First-principles data

C15H18O4 (P21) | r2SCAN+rVV10 | mean Bader basin volume (C) 9.0 Å³ | mean Bader basin volume (H) 6.5 Å³ | mean Bader basin volume (O) 16.4 Å³
Al4InCu3La2 (P-4m2, tetragonal) | r2SCAN | mean Bader basin volume (La) 22.8 Å³ | mean Bader basin volume (Cu) 23.4 Å³ | mean Bader basin volume (In) 27.1 Å³ | mean Bader basin volume (Al) 13.8 Å³
Hf2CeBa3O9 (P-3m1, trigonal) | r2SCAN | mean Bader basin volume (Ba) 23.3 Å³ | mean Bader basin volume (Ce) 14.8 Å³ | mean Bader basin volume (Hf) 9.8 Å³ | mean Bader basin volume (O) 14.3 Å³
CaMn2As2 (I4/mmm) | r2SCAN | mean Bader basin volume (Ca) 15.2 Å³ | mean Bader basin volume (Mn) 13.6 Å³ | mean Bader basin volume (As) 30.0 Å³
MnSbSe (P21/c) | r2SCAN | mean Bader basin volume (Mn) 13.3 Å³ | mean Bader basin volume (Sb) 30.2 Å³ | mean Bader basin volume (Se) 28.2 Å³
C16H10N4 (P-1, triclinic) | r2SCAN+rVV10 | mean Bader basin volume (C) 9.6 Å³ | mean Bader basin volume (H) 6.2 Å³ | mean Bader basin volume (N) 15.2 Å³
Co6ZrSc5 (Cmmm, orthorhombic) | r2SCAN | mean Bader basin volume (Sc) 10.7 Å³ | mean Bader basin volume (Zr) 14.3 Å³ | mean Bader basin volume (Co) 19.9 Å³
FeY2Si2 (Immm, orthorhombic) | r2SCAN | mean Bader basin volume (Y) 16.3 Å³ | mean Bader basin volume (Fe) 18.6 Å³ | mean Bader basin volume (Si) 23.4 Å³
CdRb2GeTe4 (I-42m, tetragonal) | r2SCAN+rVV10 | mean Bader basin volume (Rb) 27.2 Å³ | mean Bader basin volume (Cd) 23.5 Å³ | mean Bader basin volume (Ge) 19.9 Å³ | mean Bader basin volume (Te) 45.2 Å³
C15H22O2 (P21, monoclinic) | r2SCAN+rVV10 | mean Bader basin volume (C) 8.3 Å³ | mean Bader basin volume (H) 6.5 Å³ | mean Bader basin volume (O) 17.9 Å³
GaSF (Pnnm, orthorhombic) | r2SCAN+rVV10 | mean Bader basin volume (Ga) 11.1 Å³ | mean Bader basin volume (S) 25.5 Å³ | mean Bader basin volume (F) 15.1 Å³
Zn4RhLa5 (P4/mmm, tetragonal) | r2SCAN | mean Bader basin volume (La) 24.6 Å³ | mean Bader basin volume (Rh) 27.1 Å³ | mean Bader basin volume (Zn) 26.7 Å³